TaRhTe4 (space group Pmn21) was studied in r2SCAN+D4, where its area-normalized exfoliation energy equals 19.64 meV/Å².